Simulation summary

Within r²SCAN, Sc2RuNi (110) (space group Fm-3m, no. 225) (6.7 Å slab) is found to have a density of states N(E) averaged over approximately EF ± 0.2 eV of 0.641 states/eV per atom. Within PET-OMat-S (machine-learned potential), Ge-site Al (Al_Ge) in Sr2Zn2GeSn (space group P-6m2, no. 187) (substitution level 1/4) is found to have an energy of substitution of 0.94 eV. Rb2ReCl6 (space group Fm-3m, no. 225) was studied in r²SCAN+D3(BJ) (remark: not the ground state; doubtful: it includes the strain energy of another functional's geometry), where its formation energy per atom equals -1.66 eV per atom. A neutral Hf interstitial (Hf_i) in K2PtCl6-type rubidium hafnium chloride (pure-element reservoirs, 36-atom supercell) was studied in PBEsol, where its formation energy E_f equals 3.87 eV. In-site Ge (Ge_In) in Au8Ag3In2 (space group Cmmm, no. 65) (substitution level 1/4) was studied in r²SCAN+SOC, where its density of states N(E) averaged over approximately EF ± 0.4 eV equals 0.298 states/eV per atom. Within r²SCAN, Sc-site Zr (Zr_Sc) in Sc3RhPt3 (space group R-3, no. 148) (x_Zr = 3.33%) is found to have a unit-cell parameter a of 12.23 Å, a unit-cell edge length c of 5.558 Å, an average distance from the dopant site to its 8 nearest neighbors of 2.782 Å and a relative change in volume per atom of 0.204 %. Within optB88-vdW, CrB-type nickel monoboride is found to have a density of states N(E) averaged over approximately EF ± 0.4 eV of 0.313 states/eV per atom. Within HSE06, Ga-site Al (Al_Ga) (6-fold site) in LaNiGa3 (space group I4mm, no. 107) (substitution level 1/15) is found to have a density of states N(E) averaged over approximately EF ± 0.4 eV of 0.375 states/eV per atom. Within r²SCAN, Sb-site P (P_Sb) (site 2 of 4) in In5AlAs2Sb4 (space group P1, no. 1) (substitution level 1/12) is found to have a calculated E_LUMO − E_HOMO of 0.000 eV. Within HSE06, KGaSe2 (001) (space group C2/c, no. 15) (5.4 Å slab) is found to have an avg. NN distance rNN of 2.553 Å, a slab thickness d between the centres of the outermost atoms of 3.483 Å and a minimum interatomic distance of 2.236 Å. LaPd4Sn2 (101) (space group I4/mcm, no. 140) (11.7 Å slab) was studied in PBEsol, where its density of states N(E) averaged over approximately EF ± 0.2 eV equals 0.559 states/eV per atom. A neutral vacancy on the Rh sublattice (V_Rh) (site 2 of 2) in TaRu2RhAl2 (space group P4mm, no. 99) (pure-element reservoirs, 48-atom supercell) was studied in LDA (remark: doubtful: it includes the strain energy of another functional's geometry), where its formation energy E_f equals 3.02 eV. Within PBEsol, Si-site In (In_Si) in MgCu2SiS2Se2 (space group Fmm2, no. 42) (substitution level 1/4) is found to have an energy of substitution of 0.65 eV. Within HSE06, molybdenum borocarbide (space group Cmcm, no. 63) is found to have a calculated band gap of 0.00 eV. Experimentally, it has a band gap of 0 eV (a metal, no gap). Ga-site Zn (Zn_Ga) in H3GaNF3 (space group C2, no. 5) (substitution level 1/6) was studied in r²SCAN, where its energy of substitution equals 3.72 eV. Within HSE06, a neutral Fr vacancy in FrLuO2 (space group P63/mmc) (32-atom cell) (remark: doubtful: the cell's symmetry or starting geometry may have kept it from a lower structure) is found to have a calculated largest gap near EF of 3.800 eV, a calculated E_LUMO − E_HOMO of 0.000 eV, a net magnetic moment of the simulation cell (spin only) of 0.500 μB and a highest spin moment of any atom of 0.042 μB. Si-site Al (Al_Si) (3-fold site) in Sc2FeSi2 (space group C2/m, no. 12) (substitution level 1/12) was studied in HSE12, where its density of states N(E) averaged over approximately EF ± 0.4 eV equals 0.246 states/eV per atom. rubidium difluoroiodate (100) (space group Pca21, no. 29) (12.7 Å slab) was studied in r²SCAN, where its VBM depth below vacuum equals 6.50 eV. Within PBEsol, RhPtGe2 (100) (space group Pmn21, no. 31) (9.1 Å slab) is found to have a surface energy γ of 1.75 J m⁻². Within BEEF-vdW, the (10-10) surface of MgY3N (space group R-3c) (7.9 Å film) is found to have a WF of 3.05 eV. Within r²SCAN, Nb-site Ge (Ge_Nb) in niobium(V) oxide (space group P-1, no. 2) (substitution level 1/8) is found to have a net magnetic moment of the simulation cell (spin only) of 1 μB and a highest spin moment of any atom of 0.783 μB. Within r²SCAN+D3(BJ), a neutral vacancy on the Ga sublattice (V_Ga) (next to 1 Ga and 3 Se) in InGa3Se3S (space group R3m, no. 160) (pure-element reservoirs, 32-atom supercell) is found to have a formation energy E_f of 3.19 eV. Within r²SCAN, a neutral Al vacancy (next to 4 As) in Al6PAs5 (space group C222) (48-atom cell) is found to have a net magnetic moment of the simulation cell (spin only) of 3 μB and a highest spin moment of any atom of 0.337 μB. Within r²SCAN+D4, LuB2C (010) (space group Pbam, no. 55) (13.5 Å slab) is found to have a density of states N(E) averaged over approximately EF ± 0.2 eV of 0.219 states/eV per atom. Within PBEsol, a neutral vacancy on the N sublattice (V_N) (next to 4 Cr and 2 Ti) in CrTi3C2N2 (space group P4mm, no. 99) (pure-element reservoirs, 32-atom supercell) is found to have a formation energy E_f of 1.52 eV. Within r²SCAN, the (100) surface of Bi3SbS6 (space group Cmc21) (10.9 Å film) (remark: doubtful: the cells may differ in a second way, such as a distortion that only some of them made, so their differences needn't come from the stated change) is found to have a calculated smallest valence-to-conduction band gap at the same k-point of 1.996 eV. LaRhSi2 (space group Cmcm) was studied in HSE06, where its density of states N(E) averaged over approximately EF ± 0.2 eV equals 0.386 states/eV per atom. Zr substituting for W in ZnWO4 (space group P2/c) (1 in 8) was studied in r²SCAN, where its net magnetic moment of the simulation cell (spin only) equals 2 μB and its highest spin moment of any atom equals 0.344 μB. Ag-site Mg (Mg_Ag) in La4Pt3Ag (space group Pmm2, no. 25) (substitution level 1/4) was studied in r²SCAN+D3(BJ)-ATM, where its density of states N(E) averaged over approximately EF ± 0.4 eV equals 0.784 states/eV per atom. A neutral vacancy on the P sublattice (V_P) (site 4 of 7) in In7GaP7Sb (space group Cm, no. 8) (pure-element reservoirs, 32-atom supercell) was studied in MS-PBEl (remark: doubtful: it includes the strain energy of another functional's geometry), where its formation energy E_f equals 1.98 eV. MgPb4S4Se (100) (space group C2/m, no. 12) (11.8 Å slab) was studied in PBEsol, where its surface energy γ equals 0.41 J m⁻². Within GW (G₀W₀@r²SCAN), ordered Sb2S0.5Te2.5 (space group Cm, no. 8) is found to have a calculated smallest valence-to-conduction band gap at the same k-point of 0.344 eV.